First-principles data

## C15 HfZn2 (Fd-3m), (100) surface, ending in 2 Zn over Hf
r²SCAN results
workfunction: 4.34 eV

## intermetallic FeCo (Fd-3m, #227), (110) facet, terminated by FeCo over FeCo
r²SCAN results
workfunction: 4.85 eV

## damiaoite (PtIn2), (110) facet, terminated by a half layer of PtIn2 over PtIn2
r²SCAN results
workfunction: 4.27 eV

## β-pyrochlore RbOs2O6, (111) facet, terminated by 3 O over 3 Os
r²SCAN results
workfunction: 4.45 eV

## LaYMn4Ge4 (P4/mmm), (001) surface, ending in La over Ge
r²SCAN results
workfunction: 2.47 eV

## intermetallic MoRu3 (P-6m2, #187), (10-11) facet, terminated by Ru over Ru and Ru
r²SCAN results
workfunction: 4.79 eV

## intermetallic YGa (Cmcm, #63), (001) facet, terminated by YGa over YGa
r²SCAN results
workfunction: 3.34 eV

## intermetallic Mn4Co5Ga (P4/mmm, #123), (001) facet, terminated by a half layer of Ga over Co
r²SCAN results
workfunction: 4.40 eV

## YPt2Sn (P63/mmc), (11-20) surface, ending in YPt2Sn over YPt2Sn
r²SCAN results
workfunction: 4.10 eV

## FeNiP (P-62m), (10-10) surface, ending in Fe over P
r²SCAN results
workfunction: 4.58 eV

## scandium platinum phosphide (ScPtP) (Pnma, #62), (001) facet, terminated by Pt over P
r²SCAN results
workfunction: 4.14 eV

## CaAu4Al8Si (P4mm), (001) surface, ending in Au over 2 Al, Au, 2 Al, Au and 2 Al
r²SCAN results
workfunction: 4.23 eV

## intermetallic ZrAuZnSn (Pmmm, #47), (010) facet, terminated by a half layer of AuSn over ZrZn
r²SCAN results
workfunction: 4.76 eV

## titanium indium nitride (Ti3InN) (Cmmm, #65), (100) facet, terminated by TiIn over Ti
r²SCAN results
workfunction: 3.91 eV

## yttrium platinum aluminum germanide (Y3PtAl3Ge2) (P-62m, #189), (0001) facet, terminated by Y3Pt over Al3Ge2
r²SCAN results
workfunction: 3.56 eV

## intermetallic PdGa5 (I4/mcm, #140), (001) facet, terminated by Ga over 2 Ga
r²SCAN results
workfunction: 4.84 eV